Calculated properties

- Ti2WGe2 (space group P4/mbm, tetragonal), (101) surface plane, 12.3 Å film: r2SCAN meta-GGA density of states within about 0.2 eV of the Fermi level 0.553 states/eV per atom
- PdCu3 (space group I4/mmm, tetragonal), (100) surface plane, 3.7 Å film: HSE06 hybrid DFT (remark: doubtful: the k-mesh, or the interpolation on it, may be too coarse) density of states within about 0.2 eV of the Fermi level 0.362 states/eV per atom
- Ge3Te4 (space group R-3m, rhombohedral), ultrathin sheet, 2 layers: BEEF-vdW (remark: doubtful) density of states within about 0.2 eV of the Fermi level 0.688 states/eV per atom
- PdAuCuSn2, (11-20) film, about 9 Å thick (on the ordered crystal's own axes): r2SCAN meta-GGA density of states within about 0.2 eV of the Fermi level 0.364 states/eV per atom
- PdAu3Sn6 (space group P3m1, trigonal), (11-20) surface plane, 4.5 Å film: DFT (PBEsol) density of states within about 0.2 eV of the Fermi level 0.585 states/eV per atom
- MgNi2Al (space group P4/mmm), (110) surface, 8.1 Å film: r2SCAN meta-GGA density of states within about 0.2 eV of the Fermi level 0.571 states/eV per atom
- PtCu4Ga (space group P-3m1), (11-20) surface, 6.2 Å film: optB88-vdW density of states within about 0.2 eV of the Fermi level 0.344 states/eV per atom
- Mn2Ni4Zn3 (space group C2/m, monoclinic): DFT (PBEsol) density of states within about 0.2 eV of the Fermi level 0.520 states/eV per atom, spin polarisation near the Fermi level 7.61 %, largest spin moment on one atom 3.131 μB
- MoPt6Ni5 (space group Immm, orthorhombic), (001) surface plane, 5.7 Å film: r2SCAN meta-GGA density of states within about 0.2 eV of the Fermi level 0.853 states/eV per atom, spin polarisation near the Fermi level -53.37 %, largest spin moment on one atom 0.917 μB
- Ni3AuSn6 (space group R-3m, rhombohedral), (11-20) surface plane, 8.5 Å film: v2-sregTM density of states within about 0.2 eV of the Fermi level 0.455 states/eV per atom
- In5As2Sb3 (space group C2/m, monoclinic), (110) surface plane, 7.8 Å film: DFT-LDA (remark: doubtful: the cells may differ in a second way, such as a distortion that only some of them made, so their differences needn't come from the stated change) density of states within about 0.2 eV of the Fermi level 0.204 states/eV per atom
- ZrMoGe (space group Pnma, orthorhombic), (010) surface plane, 7.1 Å film: r2SCAN meta-GGA density of states within about 0.2 eV of the Fermi level 0.557 states/eV per atom
- TiTaCN (space group R3m, rhombohedral), (11-20) surface plane, 7.7 Å film: HSE06 hybrid DFT (remark: doubtful) density of states within about 0.2 eV of the Fermi level 0.172 states/eV per atom
- MnPt3Cu (space group Cmcm, orthorhombic), (010) surface plane, 9.2 Å film: HSE06 hybrid DFT (remark: not the ground state) density of states within about 0.2 eV of the Fermi level 0.350 states/eV per atom, spin polarisation near the Fermi level -20.27 %, largest spin moment on one atom 4.305 μB
- Mg3Ir2PtIn3 (space group P-62m, hexagonal): r2SCAN meta-GGA density of states within about 0.2 eV of the Fermi level 0.414 states/eV per atom
- Sc3Ta2NbC6 (space group C2/m, monoclinic), (010) surface plane, 14.3 Å film: DFT (PBEsol) density of states within about 0.2 eV of the Fermi level 0.248 states/eV per atom
- RuRhAl2 (space group Fm-3m, cubic), (110) surface plane, 6.3 Å film: DFT-LDA (remark: doubtful) density of states within about 0.2 eV of the Fermi level 0.710 states/eV per atom
- Ba2SrPd (space group Immm): r2SCAN meta-GGA density of states within about 0.2 eV of the Fermi level 0.626 states/eV per atom
- RhPt2Zn (space group R-3m): r2SCAN meta-GGA density of states within about 0.2 eV of the Fermi level 0.692 states/eV per atom, mean Fermi velocity 4.661 10⁵ m/s, spin polarisation near the Fermi level -13.00 %, largest spin moment on one atom 1.026 μB
- Zr3NiCu2Al3 (space group P-62m, hexagonal), (10-10) surface plane, 11.2 Å film: HSE06 hybrid DFT density of states within about 0.2 eV of the Fermi level 0.341 states/eV per atom
- MgNi5, (010) film, about 11 Å thick: DFT (PBEsol) density of states within about 0.2 eV of the Fermi level 1.380 states/eV per atom, spin polarisation near the Fermi level -69.45 %, largest spin moment on one atom 0.576 μB
- Zr3PtNi2Zn3 (space group P-62m, hexagonal), (10-10) surface plane, 12.0 Å film: HSE06 hybrid DFT density of states within about 0.2 eV of the Fermi level 0.550 states/eV per atom
- Rh3Sn4 (space group C2/m, monoclinic), (100) surface plane, 6.3 Å film: DFT (PBEsol) density of states within about 0.2 eV of the Fermi level 0.598 states/eV per atom
- Hf2GaC (space group P6_3/mmc, hexagonal): HSE06 hybrid DFT density of states within about 0.2 eV of the Fermi level 0.235 states/eV per atom
- VSb3Se8 (space group R-3m, rhombohedral), ultrathin sheet, 1 layer: r2SCAN+D3(BJ) density of states within about 0.2 eV of the Fermi level 0.271 states/eV per atom, largest spin moment on one atom 1.809 μB
- La6NSe3S2 (space group C2/m), (010) surface, 18.4 Å film: BEEF-vdW density of states within about 0.2 eV of the Fermi level 0.638 states/eV per atom
- HfTi2Al2, (100) thin film, about 7 Å thick (on the ordered crystal's own axes), with In for the outermost Al: HSE12s density of states within about 0.2 eV of the Fermi level 0.693 states/eV per atom
- Mo2GeSi3 (space group P4mm), (110) surface, 9.1 Å film: DFT (PBEsol) density of states within about 0.2 eV of the Fermi level 0.473 states/eV per atom
- HfTi2Se (space group Cmcm, orthorhombic): HSE06 hybrid DFT density of states within about 0.2 eV of the Fermi level 0.378 states/eV per atom
- TaSn2 (space group Fddd, orthorhombic), (100) surface plane, 4.2 Å film: DFT (PBEsol) density of states within about 0.2 eV of the Fermi level 1.002 states/eV per atom
- Pd5Ni (space group P4/mmm), (101) surface, 5.3 Å film: r2SCAN meta-GGA density of states within about 0.2 eV of the Fermi level 1.149 states/eV per atom, spin polarisation near the Fermi level -65.59 %, largest spin moment on one atom 1.141 μB
- Nb5Se4 (space group I4/m, tetragonal), (110) surface plane, 13.9 Å film: r2SCAN+SOC density of states within about 0.2 eV of the Fermi level 0.437 states/eV per atom